DFT results

1. the second intermediate in the aqueous cleavage of the Si-O bond of SiF3-OSi(OH)3 (a cluster model of SiO2) by NH3, 3 further explicit waters, etchant at 1 mol/L, associative path; at this point: adduct: B3LYP-D4/C-PCM internuclear distance of the scissile Si–O bond to the leaving group 1.707 Å, new Si–N bond length 1.958 Å, angle θ between the newly formed bond and the bond to the leaving group (LG) 179 deg
2. the intermediate in the aqueous cleavage of the Si-O bond of Si(OH)3-OSiF3 (a cluster model of SiO2) by OH⁻, 3 further explicit waters, etchant at 1 mol/L, associative path; at this point: adduct: B3LYP-D4/C-PCM internuclear distance of the scissile Si–O bond to the leaving group 1.861 Å
3. the first transition state in the aqueous cleavage of the Si-O bond of SiF3-OSi(NH2)3 (a cluster model of silicon oxynitride) by HF with H3O⁺, 3 further explicit waters, etchant at 1 mol/L, its parts already together, associative path; at this point: Si-F forms and H transfer: B3LYP-D4/C-PCM internuclear distance of the scissile Si–O bond to the leaving group 1.587 Å, magnitude of the imaginary vibrational frequency 122 cm⁻¹, interatomic distance r(Si-F) for the developing bond 2.528 Å, angle θ between the incipient bond and the bond to the leaving group (LG) 80 deg
4. gas-phase reaction Si(CH3)3(NHSi(CH3)3) + HOSiH2OSiH2OH → Si(CH3)3(OSiH2OSiH2OH) + Si(CH3)3(NH2), second reactant: a molecular model of a pair of neighbouring silanols; surface modeled: silica: ωB97X-D3(BJ) r_Si–O (new bond in product 1) 1.66 Å, Mayer bond order of the first product's new silicon–oxygen bond 1.02, net atomic charge on the first product's reaction-site Si from Hirshfeld population analysis 0.45 e, interatomic distance R(H-N) of the newly created bond in the second product 1.01 Å, second-product Mayer bond order for the newly created H–N bond 0.95
5. first intermediate species in the splitting of the Si–O linkage of SiF3–OSi(OH)2F (a molecular cluster model of SiO2) by H3PO4 attack in water, 3 further explicit waters, etchant at 1 mol/L, associative path; at this point: adduct: B3LYP-D4/C-PCM internuclear distance of the scissile Si–O bond to the leaving group 1.644 Å
6. second intermediate in the aqueous cleavage of the Si-O bond of Si(OSiH3)2(OH)-OSiH3 (a cluster model of SiO2) by H2O2 (keeping its O-O bond), 3 further explicit waters, etchant at 1 mol/L, associative path; at this point: adduct: B3LYP-D4/C-PCM internuclear distance of the scissile Si–O bond to the leaving group 1.949 Å
7. the second transition state in the aqueous cleavage of the Si-O bond of SiF3-OSi(OSiH3)3 (a cluster model of SiO2) by H3PO4, 3 further explicit waters, etchant at 1 mol/L, associative path; at this point: H transfer: B3LYP-D4/C-PCM internuclear distance of the scissile Si–O bond to the leaving group 1.843 Å, magnitude of the imaginary vibrational frequency 494 cm⁻¹
8. the second intermediate in the aqueous cleavage of the Si-O bond of Si(OSiH3)2F-OSiH3 (a cluster model of SiO2) by H3PO4 with H3O⁺, 3 further explicit waters, etchant at 1 mol/L, its parts already together, associative path; at this point: adduct: B3LYP-D4/C-PCM internuclear distance of the scissile Si–O bond to the leaving group 1.893 Å
9. second transition state in the aqueous cleavage of the Si-O bond of Si(CH3)2(OH)-OSiH3 (a cluster model of a low-k organosilicate) by water, 3 further explicit waters, in pure water, associative path; at this point: Si-O breaks and 2 H transfers: B3LYP-D4/C-PCM internuclear distance of the scissile Si–O bond to the leaving group 1.988 Å, magnitude of the imaginary vibrational frequency 466 cm⁻¹
10. fourth intermediate in the aqueous cleavage of the Si-O bond of SiF3-OSi(NH2)3 (a cluster model of silicon oxynitride) by OH⁻, 3 further explicit waters, etchant at 1 mol/L, associative path; at this point: adduct: B3LYP-D4/C-PCM internuclear distance of the scissile Si–O bond to the leaving group 1.769 Å
11. first intermediate in the aqueous cleavage of the Si-O bond of Si(OH)2F-OSiH3 (a cluster model of SiO2) by NH2OH (by its O), 3 further explicit waters, etchant at 1 mol/L, associative path; at this point: adduct: B3LYP-D4/C-PCM internuclear distance of the scissile Si–O bond to the leaving group 1.673 Å
12. the second transition state in the aqueous cleavage of the Si-O bond of Si(OH)3-OSi(OH)F2 (a cluster model of SiO2) by HF, 3 further explicit waters, etchant at 1 mol/L, associative path; at this point: Si-O breaks and H transfer: B3LYP-D4/C-PCM internuclear distance of the scissile Si–O bond to the leaving group 2.134 Å, magnitude of the imaginary vibrational frequency 70 cm⁻¹
13. aqueous Si(OSi(OH)3)2F-OSi(OH)3, initial state, bond at the dash not yet attacked: B3LYP-D4/C-PCM internuclear distance of the scissile Si–O bond to the leaving group 1.612 Å
14. the second transition state in the aqueous cleavage of the Si-O bond of Si(OH)2-O in the ring Si(OH)2O(Si(OH)2O) (a cluster model of strained SiO2) by HF, 3 further explicit waters, etchant at 1 mol/L, associative path; at this point: Si-O breaks and H transfer: B3LYP-D4/C-PCM internuclear distance of the scissile Si–O bond to the leaving group 1.949 Å, magnitude of the imaginary vibrational frequency 396 cm⁻¹
15. gaseous Si(O)MeCl⁻, doublet, anion of: chloro(methyl)oxosilicon: ωB97X-D3(BJ) d(Si–O) 1.554 Å, d(Si–C) 1.910 Å, d(Si–Cl) 2.201 Å, C–Si–Cl interatomic angle 99 deg, C–Si–O interatomic angle 116 deg, Cl–Si–O interatomic angle 115 deg
16. fourth transition state in the aqueous cleavage of the Si-O bond of SiF3-OSiH3 (a cluster model of SiO2) by HCl, 3 further explicit waters, etchant at 1 mol/L, its parts already together, associative path; at this point: Si-O breaks and H transfer: B3LYP-D4/C-PCM internuclear distance of the scissile Si–O bond to the leaving group 2.820 Å, magnitude of the imaginary vibrational frequency 55 cm⁻¹